BaGa$_{2}$Se$_{4}$ (I422, #97) was studied in r2SCAN and r2SCAN+rVV10, where its n (E ⊥ c) equals 2.265 and its refractive index n$_{c}$ (E ∥ c) equals 2.534.
cesium hexatantalate (I4/m, #87) (at a temperature of 300 K) was studied in DFT (r2SCAN), where its κ$_{L}$ equals 0.50 W/m·K, its lattice thermal conductivity without isotope scattering equals 0.51 W/m·K, its lattice thermal conductivity κ$_{L}$ for 100 nm grains equals 0.46 W/m·K, its phonon thermal diffusivity equals 0.32 mm²/s, its volumetric heat capacity at constant volume equals 1.59 MJ/(m³ K) and its heat-capacity-weighted anharmonic linewidth (% of frequency) equals 2.9.
AgCrSnS4 (Imma) was studied in DFT (r2SCAN), where its √⟨u²⟩ per Cartesian component for Ag at 0 K equals 0.046 Å, its √⟨u²⟩ per Cartesian component for Cr at 0 K equals 0.042 Å, its √⟨u²⟩ per Cartesian component for Sn at 0 K equals 0.038 Å and its √⟨u²⟩ per Cartesian component for S at 0 K equals 0.049 Å.
Within r2SCAN + spin-orbit coupling, Hg4ZnTe5 (R3m) (remark: The undoped crystal's own electrons and holes change the coefficient by 10 μV/K or more up to 10¹⁹ per cm³ at 300 K, up to 10¹⁹ at 600 K and up to 10²⁰ at 900 K, and the second set's often at heavier doping and lower temperature too. Those values, of which some even have their sign reversed, hang on the overlap, and on giving electrons and holes the same relaxation time. r2SCAN can close a real gap) is found to have an intrinsic thermopower at 300 K with a scattering rate proportional to the density of states of -103 μV/K, an intrinsic thermopower at 600 K with a scattering rate proportional to the density of states of -85 μV/K and an intrinsic thermopower at 900 K with a scattering rate proportional to the density of states of -73 μV/K.
Within r2SCAN+rVV10 and r2SCAN, indium(III) selenide (I4$_{1}$md, #109) is found to have a C$_{11}$ of 44.9 GPa, a C$_{12}$ of 9.7 GPa, a C$_{13}$ of 8.2 GPa, a C$_{33}$ of 31.2 GPa, a C$_{44}$ of 12.1 GPa and a C$_{66}$ of 2.9 GPa.
Free holes in TiRuIrIn (F$\bar{4}$3m, #216) was studied in r2SCAN + spin-orbit coupling (remark: The undoped crystal's own electrons and holes change the coefficient by 10 μV/K or more up to 10²⁰ per cm³ at 300 K, up to 10²⁰ at 600 K and up to 10²⁰ at 900 K, and the second set's often at heavier doping and lower temperature too. Those values, of which some even have their sign reversed, hang on the overlap, and on giving electrons and holes the same relaxation time. HSE06 gives these bands a gap of 0.26 eV), where its Seebeck coefficient at 600 K and a carrier concentration of 1e+18 cm⁻³ equals -9 μV/K, its Seebeck coefficient at 600 K and a carrier concentration of 1e+19 cm⁻³ equals -6 μV/K, its Seebeck coefficient at 600 K and a carrier concentration of 1e+20 cm⁻³ equals 19 μV/K and its Seebeck coefficient at 600 K and a carrier concentration of 1e+21 cm⁻³ equals 37 μV/K.
Within DFT (r2SCAN), the O 1s core level of ZnInAlO$_{4}$ (Cmcm, #63) (reference: IrO2, in space group 136) is found to have a core-level binding energy referenced to the VBM of 528.85 eV, a chemical shift of the core level of -1.15 eV, an initial-state core-level shift of -3.04 eV and a final-state part of the XPS binding energy shift of 1.89 eV.
Within r2SCAN+U, Sc2CrVO6 (R3) (remark: without LO-TO splitting) is found to have a highest optical phonon frequency at Γ of 663 cm⁻¹.